Computed values

Formula & Case & Functional & Remark & Log10 of the equilibrium fractional coverage by the intact molecule, ignoring reactions (250 °C) \\
\hline
Ru (0001), bare & (1,3-cyclohexadiene)(p-cymene)ruthenium adsorbed, 1.01 nm² cell, gas at 10 Pa & transition-state theory on rev-vdW-DF2//r²SCAN+rVV10 & this method missed its lab check on desorption; crowded by its periodic images; the adsorbed molecule has a nearly broken bond & 0.0 \\
low-cristobalite SiO₂(101) carrying 4.9 surface-bound NH₂ species per nm² & RuO4 adsorbed, 1.63 nm² cell, gas at 10 Pa & transition-state theory on ωB97M-V//r²SCAN+rVV10 & not checked against measurements; the slab has a lower form; the surface is metastable, as it has a lower form & -8.8 \\
W (110), bare & bis(cyclopentadienyl)dimethylhafnium adsorbed on a full inhibitor layer of butanal (bound by butanal → C4H7O* + ½ H2; 4.0 per nm²), less one molecule per cell,, 1.48 nm² cell, gas at 10 Pa & transition-state theory on r²SCAN+rVV10 & not checked against measurements; with estimated vibrations & -5.7 \\
a-Si₃N₄ surface bearing 4.3 NH₂ groups and 4.3 NH groups per nm² & tetrakis(dimethylamido)hafnium adsorbed on a full inhibitor layer of 2,2,6,6-tetramethyl-3,5-heptanedione (enol) (bound by Hthd + NH2* → C11H19O2* + NH3; 1.7 per nm²), less one molecule per cell,, 1.16 nm² cell, gas at 10 Pa & transition-state theory on rev-vdW-DF2//r²SCAN+rVV10 & not checked against measurements; one patch of a glass that a learned potential made; the reference layer relaxed to a lower form; the slab has a lower form; with estimated vibrations & -7.1 \\
amorphous Al₂O₃ with 7.2 OH/nm² & bis(ethylbenzene)molybdenum adsorbed on a full inhibitor layer of acetic acid (bound by AcOH + OH* → C2H3O2* + H2O; 5.4 per nm²), 1.11 nm² cell, gas at 10 Pa & transition-state theory on optB88-vdW//r²SCAN+rVV10 & not checked against measurements; one patch of a glass that a learned potential made; the reference layer relaxed to a lower form; the slab has a lower form; with estimated vibrations & -5.7 \\